Computed values

PBE predicts that MgZn<sub>3</sub>O<sub>4</sub> (I-42m) (-0.75% equibiaxial strain in (001)) (remark: without LO-TO splitting) has a highest Γ-point phonon frequency of 525 cm-1.